{"formula": "ScCr8CoSi2", "sg": "I41/amd", "xc": "PBE", "magnetic moment [μB/atom]": 0.0}
{"formula": "monoclinic Au2 Pd6 W1", "sg": "C2/m, #12", "xc": "HSE06", "density of states N(E) averaged over approximately EF ± 0.2 eV [states/eV per atom]": 0.531}
{"formula": "cubic Ge1 Sc2 Se4", "sg": "Fd-3m, #227", "xc": "GAM", "remark": "without LO-TO splitting", "maximum zone-center phonon frequency (no LO-TO splitting) [1/cm]": 251}
{"formula": "tetragonal Ca3 In2 O6", "sg": "I4/mmm, #139", "xc": "LAK", "calculated min. direct gap [eV]": 2.564}
{"formula": "hexagonal Ca1 La1 Mg6", "sg": "P-6m2, #187", "xc": "MACE-MPA-0 (machine-learned potential)", "remark": "without LO-TO splitting", "maximum zone-center phonon frequency (no LO-TO splitting) [1/cm]": 213}
{"formula": "monoclinic As1 Sc3 Te5 Y3", "sg": "Cm, #8", "xc": "PET-MAD-S 1.6 (machine-learned potential)", "B0 [GPa]": 58}
{"formula": "tetragonal Bi2 Cd1 La2 O2 Zn1", "sg": "P-4m2, #115", "xc": "PBEsol", "lowest optical phonon frequency at Γ (imaginary shown as negative) [1/cm]": 35.02}
{"formula": "orthorhombic ordered Hg0.75Zn0.25Te", "sg": "Fmm2, #42", "xc": "MACE-MPA-0 (machine-learned potential)", "atomic volume [Å³/atom]": 35}
{"formula": "trigonal Li1 O6 Pb2 Sc1", "sg": "P-31m, #162", "xc": "r2SCAN", "formation enthalpy [eV/atom]": -1.8}
{"formula": "trigonal Cs1 F6 La1 Pb1", "sg": "P321, #150", "case": "P3 order with 40% unlike pairs", "xc": "PET-MAD-S 1.6 (machine-learned potential)", "B0 [GPa]": 50}
{"formula": "orthorhombic Fe2 O1 Y1", "sg": "Imma, #74", "xc": "PBEsol", "atomic volume [Å³/atom]": 14}
{"formula": "monoclinic strontium iron niobate (Sr2FeNbO6)", "sg": "C2/m, #12", "case": "-1.2% uniaxial strain along [010]", "xc": "HSE06", "remark": "not the ground state", "magnetic moment [μB/atom]": 0.5}